Ru(0001) (clean) vs. a-SiO2 (4.1 OH nm⁻²), initial uptake of bis(diethylamino)silane after the inhibitor aniline (100 Pa; a layer with a one-molecule gap in each cell wherever it stays), precursor at 10 Pa
functional: transition-state theory on optB88-vdW//r²SCAN+rVV10 (no better than guessing on published processes)
remark: r2SCAN+rVV10 missed its lab check on sticking probabilities; first steps on ideal surfaces, not a film's selectivity; one patch of a glass that a learned potential made; the reference surface relaxed to a lower form; the slab has a lower form; this approach missed its lab check on selectivity; uptake on Ru(0001) is rough
log10 of the ratio of the uptake rate on Ru(0001) to that on SiO2 at 150 °C: 0.0
log10 of the ratio of the uptake rate on Ru(0001) to that on SiO2 at 250 °C: 0.0
log10 of the ratio of the uptake rate on Ru(0001) to that on SiO2 at 350 °C: 0.3